| compound | system | method | remark | result |
|---|---|---|---|---|
| the gas-phase protolysis Sc(Me-amd)3 + H2O2 → Sc(Me-amd)2(OOH) + HMe-amd | HMe-amd: N,N'-dimethylacetamidine, Me-amd: N,N'-dimethylacetamidinate | transition-state theory with Eckart tunneling on PW6B95-D3(BJ)//ωB97X-D3(BJ) | the same calculation in ωB97M-V missed its lab check on rates; overstated, as the saddle lies below the reactants | log₁₀ of the second-order rate constant (cm³ molecule⁻¹ s⁻¹) in the infinite-pressure limit at 100 °C -9.5; log₁₀ of the second-order rate constant (cm³ molecule⁻¹ s⁻¹) in the infinite-pressure limit at 200 °C -10.4; log₁₀ of the second-order rate constant (cm³ molecule⁻¹ s⁻¹) in the infinite-pressure limit at 300 °C -11.2; log₁₀ of the second-order rate constant (cm³ molecule⁻¹ s⁻¹) in the infinite-pressure limit at 400 °C -11.8 |
| abstraction GeH4(g) + O(g) → GeH3(g) + OH(g) | - | transition-state theory with Eckart tunneling on r²SCAN-D4//ωB97X-D3(BJ) | - | log₁₀ of the second-order rate constant (cm³ molecule⁻¹ s⁻¹) in the infinite-pressure limit at 100 °C -9.2; log₁₀ of the second-order rate constant (cm³ molecule⁻¹ s⁻¹) in the infinite-pressure limit at 200 °C -9.2; log₁₀ of the second-order rate constant (cm³ molecule⁻¹ s⁻¹) in the infinite-pressure limit at 300 °C -9.2; log₁₀ of the second-order rate constant (cm³ molecule⁻¹ s⁻¹) in the infinite-pressure limit at 400 °C -9.3 |
| gas-phase reaction SiH2Cl2 + HBr → SiH2BrCl + HCl | - | transition-state theory with Eckart tunneling on r²SCAN-D4//ωB97X-D3(BJ) | the same calculation in ωB97M-V missed its lab check on rates | log₁₀ of the second-order rate constant (cm³ molecule⁻¹ s⁻¹) in the infinite-pressure limit at 100 °C -31.5; log₁₀ of the second-order rate constant (cm³ molecule⁻¹ s⁻¹) in the infinite-pressure limit at 200 °C -27.5; log₁₀ of the second-order rate constant (cm³ molecule⁻¹ s⁻¹) in the infinite-pressure limit at 300 °C -24.9; log₁₀ of the second-order rate constant (cm³ molecule⁻¹ s⁻¹) in the infinite-pressure limit at 400 °C -23.1 |
| gas-phase reaction SiHClI2 + HI → SiHI3 + HCl | - | transition-state theory with Eckart tunneling on r²SCAN-D4//ωB97X-D3(BJ) | the same calculation in ωB97M-V missed its lab check on rates | log₁₀ of the second-order rate constant (cm³ molecule⁻¹ s⁻¹) in the infinite-pressure limit at 100 °C -34.9; log₁₀ of the second-order rate constant (cm³ molecule⁻¹ s⁻¹) in the infinite-pressure limit at 200 °C -30.3; log₁₀ of the second-order rate constant (cm³ molecule⁻¹ s⁻¹) in the infinite-pressure limit at 300 °C -27.3; log₁₀ of the second-order rate constant (cm³ molecule⁻¹ s⁻¹) in the infinite-pressure limit at 400 °C -25.2 |
| exchange reaction MoO(CH3)2Cl2(g) + Al(CH3)3(g) → MoO(CH3)3Cl(g) + Al(CH3)2Cl(g) | - | transition-state theory with Eckart tunneling on r²SCAN-D4//ωB97X-D3(BJ) (ωB97X-V for some structures) | not checked against measurements; overstated, as the saddle lies below the reactants | log₁₀ of the second-order rate constant (cm³ molecule⁻¹ s⁻¹) in the infinite-pressure limit at 100 °C -12.8; log₁₀ of the second-order rate constant (cm³ molecule⁻¹ s⁻¹) in the infinite-pressure limit at 200 °C -13.5; log₁₀ of the second-order rate constant (cm³ molecule⁻¹ s⁻¹) in the infinite-pressure limit at 300 °C -13.8; log₁₀ of the second-order rate constant (cm³ molecule⁻¹ s⁻¹) in the infinite-pressure limit at 400 °C -14.1 |
| gas-phase reaction Hf(N(CH3)2)3Cp + HOSiH2OSiH2OH → Hf(OSiH2OSiH2OH)(N(CH3)2)2Cp + HN(CH3)2 | path: direct proton transfer from the second OH; second reactant: a molecular model of a pair of neighbouring silanols; surface modeled: silica | transition-state theory with Eckart tunneling on PW6B95-D3(BJ)//ωB97X-D3(BJ) | not checked against measurements; overstated, as the saddle lies below the reactants | log₁₀ of the second-order rate constant (cm³ molecule⁻¹ s⁻¹) in the infinite-pressure limit at 100 °C -12.1; log₁₀ of the second-order rate constant (cm³ molecule⁻¹ s⁻¹) in the infinite-pressure limit at 200 °C -13.4; log₁₀ of the second-order rate constant (cm³ molecule⁻¹ s⁻¹) in the infinite-pressure limit at 300 °C -14.3; log₁₀ of the second-order rate constant (cm³ molecule⁻¹ s⁻¹) in the infinite-pressure limit at 400 °C -14.8 |
| gas-phase addition Mo((CH3)3CN)2Cl2 + HCl → Mo((CH3)3CNH)((CH3)3CN)Cl3 | - | transition-state theory with Eckart tunneling on PBE0-D3(BJ)//ωB97X-D3(BJ) | not checked against measurements; may be far slower at low pressure | log₁₀ of the second-order rate constant (cm³ molecule⁻¹ s⁻¹) in the infinite-pressure limit at 100 °C -14.1; log₁₀ of the second-order rate constant (cm³ molecule⁻¹ s⁻¹) in the infinite-pressure limit at 200 °C -14.0; log₁₀ of the second-order rate constant (cm³ molecule⁻¹ s⁻¹) in the infinite-pressure limit at 300 °C -13.9; log₁₀ of the second-order rate constant (cm³ molecule⁻¹ s⁻¹) in the infinite-pressure limit at 400 °C -13.8 |
| exchange reaction SiF4(g) + SiH2Cl2(g) → SiHF3(g) + SiHCl2F(g) | - | transition-state theory with Eckart tunneling on PW6B95-D3(BJ)//ωB97X-D3(BJ) | not checked against measurements | log₁₀ of the second-order rate constant (cm³ molecule⁻¹ s⁻¹) in the infinite-pressure limit at 100 °C -37.0; log₁₀ of the second-order rate constant (cm³ molecule⁻¹ s⁻¹) in the infinite-pressure limit at 200 °C -32.1; log₁₀ of the second-order rate constant (cm³ molecule⁻¹ s⁻¹) in the infinite-pressure limit at 300 °C -28.9; log₁₀ of the second-order rate constant (cm³ molecule⁻¹ s⁻¹) in the infinite-pressure limit at 400 °C -26.7 |
| exchange reaction RuF5(g) + SiCl4(g) → RuClF4(g) + SiCl3F(g) | - | transition-state theory with Eckart tunneling on ωB97M-V//ωB97X-D3(BJ) | not checked against measurements; overstated, as the saddle lies below the reactants | log₁₀ of the second-order rate constant (cm³ molecule⁻¹ s⁻¹) in the infinite-pressure limit at 100 °C -10.8; log₁₀ of the second-order rate constant (cm³ molecule⁻¹ s⁻¹) in the infinite-pressure limit at 200 °C -11.7; log₁₀ of the second-order rate constant (cm³ molecule⁻¹ s⁻¹) in the infinite-pressure limit at 300 °C -12.2; log₁₀ of the second-order rate constant (cm³ molecule⁻¹ s⁻¹) in the infinite-pressure limit at 400 °C -12.6 |
| gas-phase reaction Ti(CH3)Cl3 + CH3OH → Ti(CH3O)(CH3)Cl2 + HCl | - | transition-state theory with Eckart tunneling on r²SCAN-D4//ωB97X-D3(BJ) | the same calculation in ωB97M-V missed its lab check on rates | log₁₀ of the second-order rate constant (cm³ molecule⁻¹ s⁻¹) in the infinite-pressure limit at 100 °C -15.2; log₁₀ of the second-order rate constant (cm³ molecule⁻¹ s⁻¹) in the infinite-pressure limit at 200 °C -15.0; log₁₀ of the second-order rate constant (cm³ molecule⁻¹ s⁻¹) in the infinite-pressure limit at 300 °C -14.8; log₁₀ of the second-order rate constant (cm³ molecule⁻¹ s⁻¹) in the infinite-pressure limit at 400 °C -14.6 |
| the gas-phase protolysis GeH3OH + H2O → GeH2(OH)2 + H2 | - | transition-state theory with Eckart tunneling on PBE0-D3(BJ)//ωB97X-D3(BJ) | the same calculation in ωB97M-V missed its lab check on rates | log₁₀ of the second-order rate constant (cm³ molecule⁻¹ s⁻¹) in the infinite-pressure limit at 100 °C -34.4; log₁₀ of the second-order rate constant (cm³ molecule⁻¹ s⁻¹) in the infinite-pressure limit at 200 °C -30.1; log₁₀ of the second-order rate constant (cm³ molecule⁻¹ s⁻¹) in the infinite-pressure limit at 300 °C -27.2; log₁₀ of the second-order rate constant (cm³ molecule⁻¹ s⁻¹) in the infinite-pressure limit at 400 °C -25.1 |
| gas-phase silylation Co(acac)2 + Si2H6 → Co(SiH3)(acac) + SiH3OC(CH3)(CHC(CH3)(O)) | acac: acetylacetonate | transition-state theory with Eckart tunneling on PBE0-D3(BJ)//ωB97X-D3(BJ) | not checked against measurements | log₁₀ of the second-order rate constant (cm³ molecule⁻¹ s⁻¹) in the infinite-pressure limit at 100 °C -31.2; log₁₀ of the second-order rate constant (cm³ molecule⁻¹ s⁻¹) in the infinite-pressure limit at 200 °C -27.7; log₁₀ of the second-order rate constant (cm³ molecule⁻¹ s⁻¹) in the infinite-pressure limit at 300 °C -25.4; log₁₀ of the second-order rate constant (cm³ molecule⁻¹ s⁻¹) in the infinite-pressure limit at 400 °C -23.8 |
| gas-phase reaction SnHCl + H2 → SnH2 + HCl | - | transition-state theory with Eckart tunneling on PW6B95-D3(BJ)//ωB97X-D3(BJ) | the same calculation in ωB97M-V missed its lab check on rates | log₁₀ of the second-order rate constant (cm³ molecule⁻¹ s⁻¹) in the infinite-pressure limit at 100 °C -27.4; log₁₀ of the second-order rate constant (cm³ molecule⁻¹ s⁻¹) in the infinite-pressure limit at 200 °C -24.0; log₁₀ of the second-order rate constant (cm³ molecule⁻¹ s⁻¹) in the infinite-pressure limit at 300 °C -21.8; log₁₀ of the second-order rate constant (cm³ molecule⁻¹ s⁻¹) in the infinite-pressure limit at 400 °C -20.2 |
| oxidative addition reaction Mo(CH2CHCHCH2)2 + SiH2Cl2 → Mo(CH2CHCHCH2)2(SiH2Cl)Cl in the gas phase | - | transition-state theory with Eckart tunneling on PW6B95-D3(BJ)//ωB97X-D3(BJ) | the same calculation in ωB97M-V missed its lab check on rates; in ωB97M-V at 300 °C it's limited by collisions, so only an upper bound; needs a change of spin, so may be far slower; another path, which needs no crossing of spins, may set the rate; overstated, as the saddle lies below the reactants; may be far slower at low pressure | log10(k∞/cm³ molecule⁻¹ s⁻¹) at 100 °C on the singlet surface -9.6; log10(k∞/cm³ molecule⁻¹ s⁻¹) at 200 °C on the singlet surface -9.5; log10(k∞/cm³ molecule⁻¹ s⁻¹) at 300 °C on the singlet surface -9.5; log10(k∞/cm³ molecule⁻¹ s⁻¹) at 400 °C on the singlet surface -9.5 |
| gas-phase oxidative addition Pt(CH3)2(cod) + SiH2Cl2 → Pt(SiH2Cl)(CH3)2(cod)Cl | cod: 1,5-cyclooctadiene | transition-state theory with Eckart tunneling on PBE0-D3(BJ)//ωB97X-D3(BJ) | the same calculation in ωB97M-V missed its lab check on rates; part of the path wasn't followed, so the barrier may be higher; may be far slower at low pressure | log₁₀ of the second-order rate constant (cm³ molecule⁻¹ s⁻¹) in the infinite-pressure limit at 100 °C -27.9; log₁₀ of the second-order rate constant (cm³ molecule⁻¹ s⁻¹) in the infinite-pressure limit at 200 °C -25.2; log₁₀ of the second-order rate constant (cm³ molecule⁻¹ s⁻¹) in the infinite-pressure limit at 300 °C -23.5; log₁₀ of the second-order rate constant (cm³ molecule⁻¹ s⁻¹) in the infinite-pressure limit at 400 °C -22.2 |
| the gas-phase abstraction ZrF4 + SiCl3 → ZrF3 + SiCl3F | - | transition-state theory with Eckart tunneling on PBE0-D3(BJ)//ωB97X-D3(BJ) | not checked against measurements | log₁₀ of the second-order rate constant (cm³ molecule⁻¹ s⁻¹) in the infinite-pressure limit at 100 °C -18.8; log₁₀ of the second-order rate constant (cm³ molecule⁻¹ s⁻¹) in the infinite-pressure limit at 200 °C -17.9; log₁₀ of the second-order rate constant (cm³ molecule⁻¹ s⁻¹) in the infinite-pressure limit at 300 °C -17.3; log₁₀ of the second-order rate constant (cm³ molecule⁻¹ s⁻¹) in the infinite-pressure limit at 400 °C -16.9 |
| gas-phase reaction IrH(PF3)4 + HCl → IrCl(PF3)4 + H2 | - | transition-state theory with Eckart tunneling on r²SCAN-D4//ωB97X-D3(BJ) | the same calculation in ωB97M-V missed its lab check on rates; a lower saddle may exist | log₁₀ of the second-order rate constant (cm³ molecule⁻¹ s⁻¹) in the infinite-pressure limit at 100 °C -37.5; log₁₀ of the second-order rate constant (cm³ molecule⁻¹ s⁻¹) in the infinite-pressure limit at 200 °C -32.3; log₁₀ of the second-order rate constant (cm³ molecule⁻¹ s⁻¹) in the infinite-pressure limit at 300 °C -28.9; log₁₀ of the second-order rate constant (cm³ molecule⁻¹ s⁻¹) in the infinite-pressure limit at 400 °C -26.5 |
| the gas-phase oxidative addition Rh(CH2CHCH2)(CO) + SiH2Cl2 → Rh(CH2CHCH2)(SiH2Cl)Cl(CO) | - | transition-state theory with Eckart tunneling on CCSD(T)//ωB97X-D3(BJ) | the same calculation in ωB97M-V missed its lab check on rates; part of the path wasn't followed, so the barrier may be higher; a lower saddle may exist; overstated, as the saddle lies below the reactants; may be far slower at low pressure; its basis overbinds saddles with such heavy atoms, so the barrier is probably too low | log₁₀ of the second-order rate constant (cm³ molecule⁻¹ s⁻¹) in the infinite-pressure limit at 100 °C -9.6; log₁₀ of the second-order rate constant (cm³ molecule⁻¹ s⁻¹) in the infinite-pressure limit at 200 °C -9.7; log₁₀ of the second-order rate constant (cm³ molecule⁻¹ s⁻¹) in the infinite-pressure limit at 300 °C -10.4; log₁₀ of the second-order rate constant (cm³ molecule⁻¹ s⁻¹) in the infinite-pressure limit at 400 °C -11.0 |
| gas-phase reaction Al(CH3)2Cl + HBr → Al(CH3)BrCl + CH4 | - | transition-state theory with Eckart tunneling on PBE0-D3(BJ)//ωB97X-D3(BJ) | the same calculation in ωB97M-V missed its lab check on rates | log₁₀ of the second-order rate constant (cm³ molecule⁻¹ s⁻¹) in the infinite-pressure limit at 100 °C -12.8; log₁₀ of the second-order rate constant (cm³ molecule⁻¹ s⁻¹) in the infinite-pressure limit at 200 °C -12.8; log₁₀ of the second-order rate constant (cm³ molecule⁻¹ s⁻¹) in the infinite-pressure limit at 300 °C -12.8; log₁₀ of the second-order rate constant (cm³ molecule⁻¹ s⁻¹) in the infinite-pressure limit at 400 °C -12.8 |
| gas-phase oxidative addition Rh(acac)(cod) + N2H4 → Rh(acac)(NH2)2(cod) | acac: acetylacetonate, cod: 1,5-cyclooctadiene | transition-state theory with Eckart tunneling on r²SCAN-D4//ωB97X-D3(BJ) | the same calculation in ωB97M-V missed its lab check on rates; spin-contaminated; may be far slower at low pressure | log₁₀ of the second-order rate constant (cm³ molecule⁻¹ s⁻¹) in the infinite-pressure limit at 100 °C -36.8; log₁₀ of the second-order rate constant (cm³ molecule⁻¹ s⁻¹) in the infinite-pressure limit at 200 °C -32.1; log₁₀ of the second-order rate constant (cm³ molecule⁻¹ s⁻¹) in the infinite-pressure limit at 300 °C -29.0; log₁₀ of the second-order rate constant (cm³ molecule⁻¹ s⁻¹) in the infinite-pressure limit at 400 °C -26.8 |
| gas-phase reaction BCl3 + PH3 → BCl2PH2 + HCl | - | transition-state theory with Eckart tunneling on PW6B95-D3(BJ)//ωB97X-D3(BJ) | the same calculation in ωB97M-V missed its lab check on rates | log₁₀ of the second-order rate constant (cm³ molecule⁻¹ s⁻¹) in the infinite-pressure limit at 100 °C -30.8; log₁₀ of the second-order rate constant (cm³ molecule⁻¹ s⁻¹) in the infinite-pressure limit at 200 °C -27.0; log₁₀ of the second-order rate constant (cm³ molecule⁻¹ s⁻¹) in the infinite-pressure limit at 300 °C -24.5; log₁₀ of the second-order rate constant (cm³ molecule⁻¹ s⁻¹) in the infinite-pressure limit at 400 °C -22.6 |
| insertion B(CH3)3(g) + GeH2(g) → CH3B(CH3)GeH2CH3(g) | - | transition-state theory with Eckart tunneling on ωB97M-V//ωB97X-D3(BJ) | this method missed its lab check on rates; overstated, as the saddle lies below the reactants; may be far slower at low pressure | log₁₀ of the second-order rate constant (cm³ molecule⁻¹ s⁻¹) in the infinite-pressure limit at 100 °C -9.6; log₁₀ of the second-order rate constant (cm³ molecule⁻¹ s⁻¹) in the infinite-pressure limit at 200 °C -10.3; log₁₀ of the second-order rate constant (cm³ molecule⁻¹ s⁻¹) in the infinite-pressure limit at 300 °C -10.9; log₁₀ of the second-order rate constant (cm³ molecule⁻¹ s⁻¹) in the infinite-pressure limit at 400 °C -11.3 |
| ligand-exchange channel of the gas-phase Si(OCH3)4 + SiH3N(CH3)2 reaction leading to Si(N(CH3)2)(OCH3)3 + SiH3OCH3 | - | transition-state theory with Eckart tunneling on PBE0-D3(BJ)//ωB97X-D3(BJ) | not checked against measurements | log₁₀ of the second-order rate constant (cm³ molecule⁻¹ s⁻¹) in the infinite-pressure limit at 100 °C -24.1; log₁₀ of the second-order rate constant (cm³ molecule⁻¹ s⁻¹) in the infinite-pressure limit at 200 °C -22.6; log₁₀ of the second-order rate constant (cm³ molecule⁻¹ s⁻¹) in the infinite-pressure limit at 300 °C -21.6; log₁₀ of the second-order rate constant (cm³ molecule⁻¹ s⁻¹) in the infinite-pressure limit at 400 °C -20.9 |
| gas-phase oxygen transfer Rh(Me-amd)(CO)2 + N2O → RhO(Me-amd)(CO)2 + N2 | Me-amd: N,N'-dimethylacetamidinate | transition-state theory with Eckart tunneling on r²SCAN-D4//ωB97X-D3(BJ) | the same calculation in ωB97M-V missed its lab check on rates; part of the path wasn't followed, so the barrier may be higher; a far lower saddle may exist | log₁₀ of the second-order rate constant (cm³ molecule⁻¹ s⁻¹) in the infinite-pressure limit at 100 °C -35.0; log₁₀ of the second-order rate constant (cm³ molecule⁻¹ s⁻¹) in the infinite-pressure limit at 200 °C -30.3; log₁₀ of the second-order rate constant (cm³ molecule⁻¹ s⁻¹) in the infinite-pressure limit at 300 °C -27.2; log₁₀ of the second-order rate constant (cm³ molecule⁻¹ s⁻¹) in the infinite-pressure limit at 400 °C -25.0 |
| the gas-phase protolysis Ir(acac)3 + HI → Ir(acac)2I + Hacac | Hacac: acetylacetone (enol), acac: acetylacetonate | transition-state theory with Eckart tunneling on PBE0-D3(BJ)//ωB97X-D3(BJ) | the same calculation in ωB97M-V missed its lab check on rates | log₁₀ of the second-order rate constant (cm³ molecule⁻¹ s⁻¹) in the infinite-pressure limit at 100 °C -26.0; log₁₀ of the second-order rate constant (cm³ molecule⁻¹ s⁻¹) in the infinite-pressure limit at 200 °C -23.3; log₁₀ of the second-order rate constant (cm³ molecule⁻¹ s⁻¹) in the infinite-pressure limit at 300 °C -21.5; log₁₀ of the second-order rate constant (cm³ molecule⁻¹ s⁻¹) in the infinite-pressure limit at 400 °C -20.3 |
| gas-phase reaction Ta(CH3O)2Cl3 + CH3OH → Ta(CH3O)3Cl2 + HCl | - | transition-state theory with Eckart tunneling on ωB97M-V//ωB97X-D3(BJ) | this method missed its lab check on rates; overstated, as the saddle lies below the reactants | log₁₀ of the second-order rate constant (cm³ molecule⁻¹ s⁻¹) in the infinite-pressure limit at 100 °C -13.2; log₁₀ of the second-order rate constant (cm³ molecule⁻¹ s⁻¹) in the infinite-pressure limit at 200 °C -13.4; log₁₀ of the second-order rate constant (cm³ molecule⁻¹ s⁻¹) in the infinite-pressure limit at 300 °C -13.5; log₁₀ of the second-order rate constant (cm³ molecule⁻¹ s⁻¹) in the infinite-pressure limit at 400 °C -13.6 |
| gas-phase reaction SiH2I2 + (CH3)3CNH2 → SiHI2NHC(CH3)3 + H2 | - | transition-state theory with Eckart tunneling on PBE0-D3(BJ)//ωB97X-D3(BJ) | the same calculation in ωB97M-V missed its lab check on rates | log₁₀ of the second-order rate constant (cm³ molecule⁻¹ s⁻¹) in the infinite-pressure limit at 100 °C -31.5; log₁₀ of the second-order rate constant (cm³ molecule⁻¹ s⁻¹) in the infinite-pressure limit at 200 °C -28.4; log₁₀ of the second-order rate constant (cm³ molecule⁻¹ s⁻¹) in the infinite-pressure limit at 300 °C -26.3; log₁₀ of the second-order rate constant (cm³ molecule⁻¹ s⁻¹) in the infinite-pressure limit at 400 °C -24.7 |
| the gas-phase protolysis BF(CH3)2 + HF → BF2CH3 + CH4 | - | transition-state theory with Eckart tunneling on CCSD(T)//ωB97X-D3(BJ) | the same calculation in ωB97M-V missed its lab check on rates | log₁₀ of the second-order rate constant (cm³ molecule⁻¹ s⁻¹) in the infinite-pressure limit at 100 °C -27.1; log₁₀ of the second-order rate constant (cm³ molecule⁻¹ s⁻¹) in the infinite-pressure limit at 200 °C -24.2; log₁₀ of the second-order rate constant (cm³ molecule⁻¹ s⁻¹) in the infinite-pressure limit at 300 °C -22.2; log₁₀ of the second-order rate constant (cm³ molecule⁻¹ s⁻¹) in the infinite-pressure limit at 400 °C -20.8 |
| exchange reaction SiHBr3(g) + AlH3(g) → SiH2Br2(g) + AlH2Br(g) | - | transition-state theory with Eckart tunneling on ωB97M-V//ωB97X-D3(BJ) | not checked against measurements; overstated, as the saddle lies below the reactants | log₁₀ of the second-order rate constant (cm³ molecule⁻¹ s⁻¹) in the infinite-pressure limit at 100 °C -15.1; log₁₀ of the second-order rate constant (cm³ molecule⁻¹ s⁻¹) in the infinite-pressure limit at 200 °C -14.8; log₁₀ of the second-order rate constant (cm³ molecule⁻¹ s⁻¹) in the infinite-pressure limit at 300 °C -14.6; log₁₀ of the second-order rate constant (cm³ molecule⁻¹ s⁻¹) in the infinite-pressure limit at 400 °C -14.4 |
| protolytic ligand substitution of NbF5(g) with CH3C(O)OH(g) that produces Nb(CH3C(O)O)F4(g) and releases HF(g) | - | transition-state theory with Eckart tunneling on PW6B95-D3(BJ)//ωB97X-D3(BJ) | the same calculation in ωB97M-V missed its lab check on rates; overstated, as the saddle lies below the reactants | log₁₀ of the second-order rate constant (cm³ molecule⁻¹ s⁻¹) in the infinite-pressure limit at 100 °C -14.5; log₁₀ of the second-order rate constant (cm³ molecule⁻¹ s⁻¹) in the infinite-pressure limit at 200 °C -14.6; log₁₀ of the second-order rate constant (cm³ molecule⁻¹ s⁻¹) in the infinite-pressure limit at 300 °C -14.6; log₁₀ of the second-order rate constant (cm³ molecule⁻¹ s⁻¹) in the infinite-pressure limit at 400 °C -14.6 |
| gas-phase reaction GeH4 + (CH3)3CNH2 → GeH3NHC(CH3)3 + H2 | - | transition-state theory with Eckart tunneling on r²SCAN-D4//ωB97X-D3(BJ) | the same calculation in ωB97M-V missed its lab check on rates | log₁₀ of the second-order rate constant (cm³ molecule⁻¹ s⁻¹) in the infinite-pressure limit at 100 °C -38.6; log₁₀ of the second-order rate constant (cm³ molecule⁻¹ s⁻¹) in the infinite-pressure limit at 200 °C -33.4; log₁₀ of the second-order rate constant (cm³ molecule⁻¹ s⁻¹) in the infinite-pressure limit at 300 °C -29.9; log₁₀ of the second-order rate constant (cm³ molecule⁻¹ s⁻¹) in the infinite-pressure limit at 400 °C -27.4 |
| gas-phase reaction between IrH(PF3)4 and NH2 yielding Ir(PF3)4 and NH3 by abstraction | - | transition-state theory with Eckart tunneling on ωB97M-V//ωB97X-D3(BJ) | not checked against measurements; overstated, as the saddle lies below the reactants; strong spin-orbit coupling is left out | log₁₀ of the second-order rate constant (cm³ molecule⁻¹ s⁻¹) in the infinite-pressure limit at 100 °C -13.2; log₁₀ of the second-order rate constant (cm³ molecule⁻¹ s⁻¹) in the infinite-pressure limit at 200 °C -13.2; log₁₀ of the second-order rate constant (cm³ molecule⁻¹ s⁻¹) in the infinite-pressure limit at 300 °C -13.2; log₁₀ of the second-order rate constant (cm³ molecule⁻¹ s⁻¹) in the infinite-pressure limit at 400 °C -13.2 |